formula & system & functional & remark & result \\
\hline
H_i near the a-Al2O3/a-SiO2 interface & 4.7 Å into the amorphous SiO2 from interface 1, bonded to 1 O at charge +1, bonded to 1 Si at charge -1 & TASK & one site in one model; includes a wider rearrangement of the stack; the H stays a proton, with its electrons on the stack's own atoms; not converged with the cell's size; the same calculation in HSE06 missed its lab check & effective electron correlation energy, U_eff, of the defect in charge state 0 -0.80 eV \\
interstitial O atom near the interface of a SiO2 layer on Si(001) & 0.4 Å into the Si from interface 1, bonded to 2 Si at charge +2, bonded to 2 Si at charge -2 & TASK & one site in one model; includes a wider rearrangement of the stack; its rebonding leaves an atom further out short of a bond; the defect moves or rebonds away from this site; its depth differs with its charge; the same calculation in HSE06 missed its lab check & effective electron correlation energy, U_eff, of the defect in charge state 0 6.10 eV \\
O vacancy in the near-interface region of amorphous Al2O3 on (001)-oriented bixbyite In2O3 & 4.0 Å into the amorphous Al2O3 from interface 1, at a site bonded to 3 Al & HSE & one site in one model; includes a wider rearrangement of the stack; not converged with the cell's size; a lower structure may be missing; this method missed its lab check & effective electron correlation energy, U_eff, of the defect in charge state +1 -1.18 eV \\
Ga vacancy near the SiO2/GaN(1-100) interface & 3.4 Å into the GaN from interface 2, at a site bonded to 4 N & HISS & one site in one model; the defect moves or rebonds away from this site; a broken-symmetry spin state; the same calculation in HSE06 missed its lab check & effective electron correlation energy, U_eff, of the defect in charge state +2 -0.85 eV; effective electron correlation energy, U_eff, of the defect in charge state +1 0.92 eV \\